Computed values

When a Zn atom (bonded to 4 O at 1.91 to 2.04 Å) in Ga-Zn-O in the amorphous phase (Ga:Zn at. ratio 5:1) (defect-free, melt-quenched sample 4) is calculated with r²SCAN (remark: such values missed their lab check; a learned potential made the glass), the ⁶⁷Zn NMR quadrupolar coupling parameter C_Q is 37.5 MHz and the electric-field-gradient (EFG) asymmetry η is 0.48. When a Zn atom (bonded to 4 O; 3.62 Å from the defect) at an O vacancy with one H 3.4 Å away (charge -1; as H on metal; the missing O was bonded to 3 In and 1 Zn; the metals nearest to the vacant site are In at 1.7 Å, Zn at 2.0 Å, Zn at 2.2 Å, Zn at 2.7 Å and Zn at 3.0 Å) in amorphous In-Zn oxide (In:Zn = 1:3) is calculated with LAK on r2SCAN geometries (remark: such values missed their lab check; a learned potential made the glass; it may ionize in a larger cell; metals trap two of the electrons, and in HSE06 such forms are almost never as stable as charge +1), the ⁶⁷Zn NMR quadrupolar coupling parameter C_Q is 13.4 MHz. We ran HSE06 on r2SCAN geometries on a Zn atom (bonded to 4 O and 1 H; to 4 O without the defect; 1.74 Å from the defect) at an O vacancy holding one H (charge -1; as H on metal; the missing O was bonded to 2 In and 1 Zn; nearest metals In at 1.4 Å, In at 2.0 Å, Zn at 3.1 Å, Zn at 3.2 Å and In at 3.7 Å) in amorphous In-Zn oxide (In:Zn = 2:1) (remark: such values missed their lab check; a learned potential made the glass; metals trap two of the electrons, and in HSE06 such forms are almost never as stable as charge +1; includes a lasting rearrangement of the glass; the sign means little, as η is near 1) and found that its ⁶⁷Zn NMR quadrupolar coupling parameter C_Q is 14.6 MHz. When a Zn atom (bonded to 4 O; 3.98 Å from the defect) at an O vacancy (charge +2; the missing O was bonded to 1 In, 1 Ga and 1 Zn; nearest metals Ga at 1.9 Å, Zn at 2.0 Å, In at 2.6 Å, Ga at 3.3 Å and Ga at 3.3 Å) in amorphous In-Ga-Zn oxide (In:Ga:Zn = 2:1:2) is calculated with HSE06 on r2SCAN geometries (remark: such values missed their lab check; a learned potential made the glass; includes a lasting rearrangement of the glass), the ⁶⁷Zn NMR quadrupolar coupling parameter C_Q is 18.2 MHz. When a Zn atom (bonded to 3 O; 3.23 Å from the defect) at interstitial H (charge -1; as a hydroxyl; nearest metals Ga at 2.4 Å, Ga at 2.7 Å, Ga at 2.7 Å, Zn at 2.7 Å and Zn at 2.7 Å) in a-InGaZnO (In:Ga:Zn = 1:3:2) is calculated with LAK on r2SCAN geometries (remark: such values missed their lab check; a learned potential made the glass; metals trap two of the electrons, and in HSE06 such forms are almost never as stable as charge +1; includes a lasting rearrangement of the glass), the ⁶⁷Zn NMR quadrupolar coupling parameter C_Q is 49.8 MHz. When a Zn atom (bonded to 4 O; 3.07 Å from the defect) at an O vacancy with one H 2.2 Å away (charge -1; as H on metal; the missing O was bonded to 2 Ga and 1 Zn; the metals nearest to the vacant site are Ga at 1.6 Å, Zn at 1.7 Å, Ga at 2.7 Å, Zn at 3.1 Å and Zn at 3.2 Å) in amorphous In-Ga-Zn oxide (In:Ga:Zn = 1:1:2) is calculated with r²SCAN (remark: such values missed their lab check; a learned potential made the glass; metals trap two of the electrons, and in HSE06 such forms are almost never as stable as charge +1; includes a lasting rearrangement of the glass), the ⁶⁷Zn NMR quadrupolar coupling parameter C_Q is -21.0 MHz and the electric-field-gradient (EFG) asymmetry η is 0.30. We ran r²SCAN on a Zn atom (bonded to 4 O; 3.38 Å from the defect) at an O vacancy holding one H (charge -1; as H on metal; the missing O was bonded to 2 In and 2 Ga; nearest metals In at 1.6 Å, In at 2.1 Å, Ga at 2.2 Å, Ga at 2.3 Å and Zn at 3.4 Å) in a-InGaZnO (In:Ga:Zn = 2:3:1) (remark: such values missed their lab check; a learned potential made the glass; metals trap two of the electrons, and in HSE06 such forms are almost never as stable as charge +1) and found that its ⁶⁷Zn NMR quadrupolar coupling parameter C_Q is 24.9 MHz and its electric-field-gradient (EFG) asymmetry η is 0.70. We ran r²SCAN on a Zn atom (bonded to 4 O; 3.97 Å from the defect) at interstitial H (charge -1; as H on metal; nearest metals Ga at 1.6 Å, Zn at 1.8 Å, Zn at 3.0 Å, Ga at 3.4 Å and Ga at 3.4 Å) in Ga-Zn-O in the amorphous phase (Ga:Zn at. ratio 2:1) (remark: such values missed their lab check; a learned potential made the glass; usually not the lowest form at this charge) and found that its ⁶⁷Zn NMR quadrupolar coupling parameter C_Q is 18.0 MHz and its electric-field-gradient (EFG) asymmetry η is 0.37. When a Zn atom (bonded to 4 O; 3.79 Å from the defect) at interstitial H (charge -1; as H on metal; nearest metals Zn at 1.7 Å, Zn at 1.7 Å, Zn at 1.7 Å, Zn at 3.3 Å and Zn at 3.4 Å) in In-Zn-O in the amorphous phase (In:Zn at. ratio 1:5) is calculated with r²SCAN (remark: such values missed their lab check; a learned potential made the glass; usually not the lowest form at this charge), the ⁶⁷Zn NMR quadrupolar coupling parameter C_Q is 21.9 MHz and the electric-field-gradient (EFG) asymmetry η is 0.46. When a Zn atom (bonded to 5 O at 2.00 to 2.11 Å) in Ga-Zn-O in the amorphous phase (Ga:Zn at. ratio 1:5) (defect-free, melt-quenched sample 3) is calculated with r²SCAN (remark: such values missed their lab check; a learned potential made the glass), the ⁶⁷Zn NMR quadrupolar coupling parameter C_Q is 10.7 MHz and the electric-field-gradient (EFG) asymmetry η is 0.54. When a Zn atom (bonded to 4 O; 3.17 Å from the defect) at interstitial H (charge -1; as H on metal; nearest metals In at 1.9 Å, In at 2.1 Å, Zn at 2.7 Å, Zn at 2.9 Å and In at 3.1 Å) in a-InGaZnO (In:Ga:Zn = 5:1:6) is calculated with HSE06 on r2SCAN geometries (remark: such values missed their lab check; a learned potential made the glass; usually not the lowest form at this charge), the ⁶⁷Zn NMR quadrupolar coupling parameter C_Q is 19.3 MHz. We ran LAK on r2SCAN geometries on a Zn atom (neighbours O at 1.94, 2.00 and 2.13 Å; H at 1.54 Å; nearest metal Zn at 2.83 Å; 1.54 Å from the defect) at an O vacancy with one H 3.9 Å away (charge -1; as H on metal; the missing O was bonded to 2 Ga and 1 Zn; the metals nearest to the vacant site are Ga at 1.3 Å, Ga at 2.1 Å, In at 2.1 Å, Ga at 3.3 Å and Ga at 3.4 Å) in amorphous In-Ga-Zn oxide (In:Ga:Zn = 1:2:1) (remark: such values missed their lab check; a learned potential made the glass; metals trap two of the electrons, and in HSE06 such forms are almost never as stable as charge +1; the sign means little, as η is near 1) and found that its ⁶⁷Zn NMR quadrupolar coupling parameter C_Q is 27.6 MHz and its electric-field-gradient (EFG) asymmetry η is 1. When a Zn atom (bonded to 4 O and 1 H; to 5 O without the defect; 1.99 Å from the defect) at an O vacancy holding two H (charge +2; as one H on metal and a hydroxyl; the missing O was bonded to 1 In and 3 Zn; nearest metals Zn at 1.7 Å, In at 1.9 Å, Zn at 2.2 Å, Zn at 2.7 Å and In at 3.3 Å) in amorphous In-Zn oxide (In:Zn = 1:2) is calculated with LAK on r2SCAN geometries (remark: such values missed their lab check; a learned potential made the glass), the ⁶⁷Zn NMR quadrupolar coupling parameter C_Q is -12.0 MHz. We ran HSE06 on r2SCAN geometries on a Zn atom (with a share of the trapped electrons; neighbours O at 1.93, 1.95 and 2.47 Å; nearest metal Zn at 2.51 Å; 1.41 Å from the defect) at an O vacancy (charge 0; the missing O was bonded to 1 Ga and 3 Zn; nearest metals Zn at 1.4 Å, Zn at 1.8 Å, Zn at 1.8 Å, Ga at 3.2 Å and Zn at 3.2 Å) in Ga-Zn-O in the amorphous phase (Ga:Zn at. ratio 1:2) (remark: such values missed their lab check; a learned potential made the glass; includes a lasting rearrangement of the glass) and found that its ⁶⁷Zn NMR quadrupolar coupling parameter C_Q is 39.7 MHz and its electric-field-gradient (EFG) asymmetry η is 0.45. When a Zn atom (bonded to 4 O; 2.79 Å from the defect) at an O vacancy holding one H (charge -1; as H on metal; the missing O was bonded to 3 In and 1 Zn; nearest metals In at 2.0 Å, Zn at 2.4 Å, In at 2.4 Å, In at 2.5 Å and Zn at 2.9 Å) in a-InGaZnO (In:Ga:Zn = 2:1:3) is calculated with LAK on r2SCAN geometries (remark: such values missed their lab check; a learned potential made the glass; metals trap two of the electrons, and in HSE06 such forms are almost never as stable as charge +1; includes a lasting rearrangement of the glass), the ⁶⁷Zn NMR quadrupolar coupling parameter C_Q is 24.4 MHz. We ran LAK on r2SCAN geometries on a Zn atom (bonded to 4 O; to 3 O without the defect; 3.34 Å from the defect) at an O vacancy (charge +2; the missing O was bonded to 4 Zn; nearest metals Zn at 2.3 Å, Zn at 2.4 Å, Zn at 2.4 Å, Zn at 3.3 Å and Zn at 3.4 Å) in amorphous InGaZnO4 (remark: such values missed their lab check; a learned potential made the glass) and found that its ⁶⁷Zn NMR quadrupolar coupling parameter C_Q is -32.9 MHz. When a Zn atom (bonded to 4 O at 1.92 to 2.01 Å) in amorphous Ga-Zn oxide (Ga:Zn = 1:1) (defect-free, quenched sample 6) is calculated with HSE06 on r2SCAN geometries (remark: such values missed their lab check; a learned potential made the glass), the ⁶⁷Zn NMR quadrupolar coupling parameter C_Q is -14.4 MHz. We ran r²SCAN on a Zn atom (bonded to 5 O at 1.96 to 2.28 Å) in a-InGaZnO (In:Ga:Zn = 1:3:6) (defect-free, melt-quenched sample 6) (remark: such values missed their lab check; a learned potential made the glass; the sign means little, as η is near 1) and found that its ⁶⁷Zn NMR quadrupolar coupling parameter C_Q is 15.6 MHz and its electric-field-gradient (EFG) asymmetry η is 0.96. When a Zn atom (bonded to 4 O; 3.26 Å from the defect) at interstitial H (charge -1; as a hydroxyl; nearest metals In at 2.2 Å, Zn at 2.3 Å, Zn at 2.3 Å, Zn at 2.5 Å and Zn at 2.8 Å) in In-Zn-O in the amorphous phase (In:Zn at. ratio 1:1) is calculated with r²SCAN (remark: such values missed their lab check; a learned potential made the glass; it may ionize in a larger cell; metals trap two of the electrons, and in HSE06 such forms are almost never as stable as charge +1), the ⁶⁷Zn NMR quadrupolar coupling parameter C_Q is 22.0 MHz and the electric-field-gradient (EFG) asymmetry η is 0.86. We ran LAK on r2SCAN geometries on a Zn atom (bonded to 4 O; 2.36 Å from the defect) at an O vacancy holding one H (charge -1; as H on metal; the missing O was bonded to 1 In and 2 Zn; nearest metals Zn at 1.6 Å, Zn at 1.8 Å, In at 1.8 Å, In at 2.8 Å and Zn at 2.8 Å) in amorphous In-Ga-Zn oxide (In:Ga:Zn = 1:1:4) (remark: such values missed their lab check; a learned potential made the glass; metals trap two of the electrons, and in HSE06 such forms are almost never as stable as charge +1) and found that its ⁶⁷Zn NMR quadrupolar coupling parameter C_Q is -31.5 MHz. When a Zn atom (bonded to 4 O; 2.37 Å from the defect) at interstitial H (charge -1; as a hydroxyl; nearest metals Zn at 2.4 Å, In at 2.6 Å, Ga at 2.6 Å, In at 2.7 Å and In at 2.9 Å) in a-InGaZnO (In:Ga:Zn = 3:1:1) is calculated with LAK on r2SCAN geometries (remark: such values missed their lab check; a learned potential made the glass; metals trap two of the electrons, and in HSE06 such forms are almost never as stable as charge +1; includes a lasting rearrangement of the glass), the ⁶⁷Zn NMR quadrupolar coupling parameter C_Q is 33.1 MHz. We ran r²SCAN on a Zn atom (bonded to 4 O; 3.56 Å from the defect) at an O vacancy holding two H (charge 0; as two H on metals; the missing O was bonded to 2 In and 1 Zn; nearest metals Zn at 1.9 Å, In at 2.2 Å, In at 2.4 Å, Zn at 3.2 Å and In at 3.4 Å) in amorphous In-Zn oxide (In:Zn = 5:1) (remark: such values missed their lab check; a learned potential made the glass; the structure isn't a minimum in HSE06) and found that its ⁶⁷Zn NMR quadrupolar coupling parameter C_Q is -15.1 MHz and its electric-field-gradient (EFG) asymmetry η is 0.11. We ran LAK on r2SCAN geometries on a Zn atom (bonded to 4 O; to 5 O without the defect; 2.89 Å from the defect) at interstitial H (charge -1; as a hydroxyl; nearest metals Ga at 2.5 Å, Ga at 2.5 Å, Ga at 2.7 Å, Ga at 2.9 Å and Zn at 2.9 Å) in a-InGaZnO (In:Ga:Zn = 1:4:1) (remark: such values missed their lab check; a learned potential made the glass; metals trap two of the electrons, and in HSE06 such forms are almost never as stable as charge +1; includes a lasting rearrangement of the glass) and found that its ⁶⁷Zn NMR quadrupolar coupling parameter C_Q is -17.0 MHz. When a Zn atom (bonded to 4 O; 3.90 Å from the defect) at an O vacancy (charge +2; the missing O was bonded to 4 In; nearest metals In at 2.3 Å, In at 2.4 Å, In at 2.5 Å, In at 2.6 Å and Ga at 3.5 Å) in amorphous In-Ga-Zn oxide (In:Ga:Zn = 3:1:2) is calculated with r²SCAN (remark: such values missed their lab check; a learned potential made the glass), the ⁶⁷Zn NMR quadrupolar coupling parameter C_Q is -18.1 MHz and the electric-field-gradient (EFG) asymmetry η is 0.74.